Relaxed structures from a DFT study of Ge on Y's site next to N on O's site in Y2O3 (Ia-3)

They can include metastable forms, forms that only their symmetry keeps from distorting, and reference structures, such as a clean host or a free molecule. Many lattices were held, and may come from another functional. Learned potentials proposed many of the starting structures, and made any amorphous part.

A supercell with the defect (1 Ge, 1 N, 47 O and 31 Y atoms, charge -2), relaxed in r2SCAN:
80
Lattice="0 10.6089 0 0 0 -10.6089 -10.6089 0 0" pbc="T T T"
Y -0.001 5.301 -10.602
Y -2.644 7.622 -10.593
Y -7.958 8.274 -10.595
O -6.817 1.376 -9.566
O -3.841 3.921 -9.59
O -9.108 6.654 -9.553
O -1.617 9.13 -9.413
O -9.551 3.81 -9.213
O -4.265 6.78 -9.228
O -6.318 9.111 -9.227
O -3.988 1 -9.131
O -6.673 4.268 -9.102
O -1.378 6.295 -9.109
O -1.336 1.792 -9.027
O -9.171 9.471 -9.047
Y -5.298 2.634 -8.323
Y -0.031 7.97 -8.306
Y -2.286 0.049 -7.995
Y -8.303 5.306 -7.951
Y -2.994 5.268 -7.972
Y -7.613 10.607 -7.964
Y -0.026 2.669 -7.597
Y -5.278 7.968 -7.616
O -9.228 1.048 -6.813
O -1.382 4.294 -6.75
O -6.669 6.355 -6.804
O -3.915 9.579 -6.798
O -6.345 1.498 -6.694
O -4.258 3.792 -6.682
O -9.564 6.805 -6.675
O -1.016 9.122 -6.654
O -3.795 6.673 -6.357
O -6.79 9.231 -6.352
O -1.477 1.382 -6.25
O -9.101 3.955 -6.32
Y -10.606 0.004 -5.293
Y -5.295 0.005 -5.318
Y -7.961 2.306 -5.315
Y -2.634 3.002 -5.273
Y -5.297 5.303 -5.312
Y 0.001 5.329 -5.284
Y -7.962 7.619 -5.308
Y -2.636 8.315 -5.315
O -3.833 1.388 -4.274
O -6.803 3.935 -4.27
O -1.507 6.691 -4.254
O -9.108 9.225 -4.276
O -9.561 1.508 -3.964
O -4.274 9.103 -3.952
O -1.026 3.842 -3.914
O -6.342 6.797 -3.94
O -6.672 1.046 -3.847
O -3.933 4.266 -3.803
O -9.227 6.368 -3.8
O -1.391 9.559 -3.818
Y -5.322 2.644 -3.003
Y 0 7.996 -2.955
Y -2.996 0.02 -2.657
Y -7.614 5.314 -2.65
Y -2.299 5.312 -2.638
Y -8.289 10.604 -2.643
Y -10.592 2.637 -2.306
Y -5.294 7.956 -2.317
O -1.502 1.236 -1.697
O -9.222 4.317 -1.477
O -3.94 6.339 -1.501
O -6.657 9.542 -1.515
O -4.341 1.473 -1.395
O -6.344 3.826 -1.384
O -1.065 6.791 -1.374
N -9.604 9.177 -1.293
O -8.955 1.478 -1.192
O -6.792 6.674 -1.055
O -3.804 9.222 -1.058
O -1.491 3.969 -1.03
Ge -10.29 10.41 -0.093
Y -2.631 2.301 -0.037
Y -7.96 3.007 -0.004
Y -5.303 5.302 -0.004
Y -5.313 10.6 -0.014

A supercell with the defect (1 Ge, 1 N, 47 O and 31 Y atoms, charge -2), relaxed in HSE06:
80
Lattice="0 10.6089 0 0 0 -10.6089 -10.6089 0 0" pbc="T T T"
Y 0 5.302 -10.603
Y -2.644 7.619 -10.589
Y -7.954 8.274 -10.593
O -6.818 1.375 -9.563
O -3.848 3.924 -9.584
O -9.11 6.653 -9.553
O -1.622 9.117 -9.399
O -9.55 3.811 -9.216
O -4.264 6.776 -9.226
O -6.316 9.113 -9.226
O -3.988 1.007 -9.133
O -6.676 4.265 -9.106
O -1.377 6.295 -9.109
O -1.343 1.796 -9.022
O -9.164 9.462 -9.048
Y -5.301 2.635 -8.325
Y -0.032 7.97 -8.305
Y -2.286 0.049 -7.998
Y -8.306 5.305 -7.953
Y -2.997 5.269 -7.97
Y -7.611 10.604 -7.963
Y -0.029 2.668 -7.597
Y -5.278 7.967 -7.612
O -9.227 1.048 -6.812
O -6.67 6.354 -6.801
O -3.916 9.577 -6.793
O -6.348 1.495 -6.694
O -4.258 3.795 -6.681
O -1.384 4.289 -6.746
O -9.562 6.799 -6.674
O -1.019 9.124 -6.651
O -3.799 6.673 -6.356
O -6.785 9.229 -6.352
O -1.473 1.382 -6.253
O -9.104 3.953 -6.326
Y -10.606 0.004 -5.294
Y -5.296 0.004 -5.317
Y -7.962 2.303 -5.316
Y -2.634 3.003 -5.274
Y -10.608 5.327 -5.286
Y -5.298 5.303 -5.31
Y -7.962 7.615 -5.308
Y -2.635 8.318 -5.313
O -3.838 1.388 -4.273
O -6.8 3.935 -4.268
O -1.502 6.692 -4.254
O -9.11 9.224 -4.275
O -9.559 1.506 -3.966
O -6.672 1.05 -3.852
O -1.031 3.848 -3.916
O -6.343 6.796 -3.938
O -4.27 9.105 -3.95
O -3.931 4.264 -3.805
O -9.224 6.366 -3.803
O -1.389 9.559 -3.816
Y -5.322 2.644 -3.005
Y -10.607 7.996 -2.96
Y -2.999 0.025 -2.655
Y -7.611 5.314 -2.649
Y -2.295 5.315 -2.638
Y -8.288 10.606 -2.644
Y -10.596 2.638 -2.308
Y -5.292 7.958 -2.313
O -1.516 1.253 -1.699
O -9.221 4.313 -1.476
O -3.938 6.342 -1.499
O -6.654 9.543 -1.513
O -4.342 1.472 -1.394
O -6.347 3.829 -1.385
O -1.064 6.793 -1.374
N -9.592 9.176 -1.299
O -8.963 1.48 -1.198
O -6.785 6.674 -1.055
O -3.803 9.224 -1.057
O -1.487 3.974 -1.031
Ge -10.285 10.399 -0.107
Y -2.63 2.306 -0.033
Y -7.963 3.007 -0.007
Y -5.303 5.302 -0.003
Y -5.311 10.602 -0.013

A supercell with the defect (1 Ge, 1 N, 47 O and 31 Y atoms, charge -2), relaxed in PBEsol:
80
Lattice="0 10.6089 0 0 0 -10.6089 -10.6089 0 0" pbc="T T T"
Y -0.001 5.303 -10.606
Y -2.645 7.615 -10.591
Y -7.964 8.286 -10.589
O -6.811 1.38 -9.563
O -3.845 3.924 -9.584
O -9.119 6.653 -9.557
O -1.629 9.124 -9.403
O -9.549 3.815 -9.217
O -4.264 6.775 -9.226
O -6.308 9.124 -9.223
O -3.983 1.015 -9.133
O -6.68 4.265 -9.113
O -1.382 6.296 -9.121
O -1.318 1.768 -9.038
O -9.152 9.451 -9.025
Y -5.302 2.638 -8.326
Y -0.031 7.977 -8.312
Y -2.286 0.046 -7.994
Y -8.312 5.307 -7.955
Y -3.001 5.275 -7.972
Y -7.605 10.603 -7.96
Y -0.027 2.666 -7.594
Y -5.278 7.971 -7.608
O -9.223 1.054 -6.803
O -1.385 4.288 -6.752
O -6.673 6.357 -6.8
O -3.914 9.579 -6.787
O -6.344 1.495 -6.69
O -4.258 3.804 -6.684
O -9.566 6.795 -6.678
O -1.021 9.13 -6.653
O -3.803 6.678 -6.357
O -1.469 1.388 -6.259
O -9.108 3.952 -6.326
O -6.778 9.229 -6.348
Y -10.605 0.005 -5.297
Y -5.294 0.006 -5.313
Y -7.96 2.302 -5.313
Y -2.636 3.009 -5.28
Y -5.299 5.306 -5.311
Y 0.001 5.325 -5.289
Y -7.963 7.612 -5.312
Y -2.636 8.322 -5.311
O -3.833 1.391 -4.269
O -6.795 3.935 -4.266
O -1.5 6.69 -4.256
O -9.113 9.223 -4.281
O -9.555 1.501 -3.956
O -1.034 3.843 -3.917
O -6.345 6.795 -3.937
O -4.267 9.112 -3.945
O -6.671 1.054 -3.846
O -3.93 4.265 -3.812
O -9.223 6.364 -3.811
O -1.389 9.558 -3.82
Y -5.317 2.646 -3.007
Y -10.604 7.992 -2.969
Y -2.998 0.022 -2.652
Y -7.607 5.315 -2.649
Y -2.294 5.314 -2.64
Y -8.293 10.599 -2.643
Y -10.599 2.638 -2.306
Y -5.296 7.96 -2.307
O -1.483 1.215 -1.664
O -9.219 4.301 -1.477
O -3.939 6.342 -1.496
O -6.658 9.547 -1.504
O -4.325 1.472 -1.396
O -6.349 3.828 -1.385
O -1.067 6.786 -1.379
N -9.59 9.17 -1.315
O -8.993 1.457 -1.169
O -6.785 6.677 -1.054
O -3.809 9.223 -1.06
O -1.484 3.963 -1.039
Ge -10.31 10.434 -0.143
Y -2.628 2.302 -0.028
Y -7.963 3.009 -0.005
Y -5.305 5.304 -0.004
Y -5.308 10.604 -0.011

A supercell with the defect (1 Ge, 1 N, 47 O and 31 Y atoms, charge -2), relaxed in RPBE:
80
Lattice="0 10.6089 0 0 0 -10.6089 -10.6089 0 0" pbc="T T T"
Y -0.003 5.3 -10.606
Y -2.642 7.623 -10.595
Y -7.975 8.289 -10.59
O -6.823 1.376 -9.571
O -3.833 3.927 -9.593
O -9.107 6.645 -9.568
O -1.621 9.144 -9.431
O -9.556 3.8 -9.221
O -4.268 6.79 -9.232
O -6.303 9.111 -9.232
O -3.987 1.005 -9.121
O -6.674 4.273 -9.098
O -1.378 6.292 -9.11
O -1.306 1.773 -9.049
O -9.154 9.451 -8.999
Y -5.3 2.638 -8.321
Y -0.03 7.976 -8.31
Y -2.284 0.047 -7.997
Y -8.306 5.308 -7.955
Y -2.995 5.273 -7.974
Y -7.61 10.604 -7.961
Y -0.021 2.665 -7.6
Y -5.277 7.973 -7.616
O -9.227 1.048 -6.816
O -1.379 4.295 -6.764
O -6.668 6.352 -6.814
O -3.916 9.587 -6.802
O -6.337 1.51 -6.684
O -4.263 3.789 -6.68
O -9.572 6.807 -6.675
O -1.016 9.116 -6.653
O -3.79 6.672 -6.353
O -1.483 1.379 -6.255
O -9.093 3.957 -6.319
O -6.789 9.234 -6.341
Y -10.603 0.003 -5.299
Y -5.293 0.007 -5.313
Y -7.959 2.307 -5.311
Y -2.635 3.002 -5.281
Y -10.608 5.326 -5.288
Y -5.299 5.306 -5.313
Y -7.963 7.619 -5.313
Y -2.636 8.315 -5.314
O -3.818 1.385 -4.272
O -6.807 3.94 -4.272
O -1.514 6.684 -4.263
O -9.101 9.229 -4.286
O -9.566 1.513 -3.962
O -1.027 3.829 -3.921
O -6.338 6.808 -3.943
O -4.273 9.099 -3.949
O -6.668 1.045 -3.832
O -3.935 4.271 -3.801
O -9.228 6.362 -3.796
O -1.385 9.564 -3.811
Y -5.318 2.646 -3.001
Y -10.604 7.996 -2.956
Y -2.989 0.016 -2.651
Y -7.614 5.317 -2.649
Y -2.301 5.312 -2.643
Y -8.296 10.597 -2.638
Y -10.596 2.635 -2.307
Y -5.299 7.959 -2.313
O -1.462 1.185 -1.653
O -9.227 4.309 -1.491
O -3.944 6.336 -1.51
O -6.658 9.554 -1.518
O -4.327 1.484 -1.391
O -6.342 3.818 -1.38
O -1.062 6.794 -1.375
N -9.611 9.172 -1.304
O -8.982 1.461 -1.165
O -3.797 9.228 -1.055
O -1.499 3.962 -1.034
O -6.802 6.677 -1.048
Ge -10.342 10.452 -0.134
Y -2.629 2.301 -0.03
Y -7.962 3.005 -0.003
Y -5.307 5.307 -0.003
Y -5.311 10.603 -0.012
